Simulation summary

DFT (r2SCAN) run on CaNi2Si (Pmmn) finished: formation enthalpy = -0.55 eV per atom
r²SCAN+rVV10 run on BaYCuTe3 (Cmcm) finished: ⟨q_Bader⟩(Ba) = 1.41 e, ⟨q_Bader⟩(Y) = 1.85 e, ⟨q_Bader⟩(Cu) = 0.16 e, ⟨q_Bader⟩(Te) = -1.14 e
DFT (r2SCAN) run on Mn2NiZn (P4mm) finished: ratio of absorption cross-section to particle volume for a small sphere suspended in water at wavelengths of 400 to 700 nm = 11 μm²/μm³, ratio of absorption cross-section to particle volume for a small sphere suspended in water at wavelengths of 700 to 1350 nm = 5.7 μm²/μm³
DFT (r2SCAN) run on SrPt6B2 (P6/mmm) finished: number of 5d electrons per platinum atom in filled states = 9.0, occupied Pt 5d band centre relative to EF = -3.39 eV, number of 2p electrons per boron atom in filled states = 2.5, occupied B 2p band centre relative to EF = -5.26 eV
DFT (r2SCAN) run on MgCd2UO6 (P2_1/c) finished: minimum U–O interatomic distance = 2.07 Å, minimum Mg–O interatomic distance = 2.09 Å, minimum Cd–O interatomic distance = 2.26 Å
r²SCAN+rVV10 run on Rb6Au2I3Cl (C2/m) finished: number of 3p electrons per chlorine atom in filled states = 5.8, band center ε_3p − E_VBM of occupied Cl states = -1.79 eV
r²SCAN+U run on CaNi2O4 (Pbcm) finished: average Bader volume per Ca atom = 10.4 Å³, average Bader volume per Ni atom = 8.0 Å³, average Bader volume per O atom = 11.1 Å³
DFT (r2SCAN) run on Ti6IrSn2 (P-62m) finished: D(EF) = 0.48 per eV per atom